Computed values

Calculations on rutile TiO2 with 1 Al for Ti and 1 Ta for Ti in 8 formula units (lowest arrangement found, (101) film clamped to the lattice of SnO2, space group P1, the ideal rutile cell's axes, single domain at 0 K and fixed strain) with DFT-PBEsol (remark: the same calculation in r2SCAN+rVV10 missed its lab check; for one orientation of the dopants; the cell is polar, so this may be a frozen ferroelectric's response; undoped rutile TiO2 comes out much too soft) yield a mean static permittivity of 93.7, a static permittivity normal to the film of 84.8, a static permittivity along a of 89.1, a static permittivity along b of 108 and a static permittivity along c of 84.0.
Calculations on TiO2 (anatase, 16 f.u.) with 2 of the Ti sites occupied by La and 1 of the O sites vacant (lowest arrangement found, stress-free, space group Pm, the ideal anatase cell's axes a ≤ b, single domain at 0 K and fixed strain) with DFT (LDA) (remark: the same calculation in r2SCAN+rVV10 missed its lab check; the anatase cell is partly reconstructed; functionals give different space groups; the cell is polar, so this may be a frozen ferroelectric's response) yield a mean static permittivity of 49.8, a static permittivity along a of 88.3, a static permittivity along b of 37.1 and a static permittivity along c of 23.9.
With DFT-PBEsol, we obtain for monoclinic (P21/c) Hf0.5Zr0.5O2 with Ti on 6.25% of the cation sites (clamped to the polar phase's (001) plane at -2% biaxial strain, in its own lowest orientation, one quasi-random Hf15Zr15Ti2O64 cell) (remark: not checked against measurements) a mean static permittivity (at fixed strain) of 19.6, a static permittivity normal to the film (at fixed strain, with its long axis along the film's normal and its twofold axis in the film's plane) of 16.3, a mean optical permittivity of 5.30, a lowest principal static permittivity (at fixed strain) of 15.9, a middle principal static permittivity (at fixed strain) of 20.8 and a highest principal static permittivity (at fixed strain) of 22.0.
With DFT-PBEsol, we obtain for the tetragonal polymorph of ZrO2 (P42/nmc) with 6.25% of its cation sites taken by Ca and 6.25% by W (zero stress, one Zr28Ca2W2O64 special quasirandom structure (SQS)) (remark: the same calculation in r2SCAN+rVV10 missed its lab check) a mean static permittivity (at fixed strain) of 44.8, a lowest principal static permittivity (at fixed strain) of 24.3, a middle principal static permittivity (at fixed strain) of 50.3 and a highest principal static permittivity (at fixed strain) of 59.9.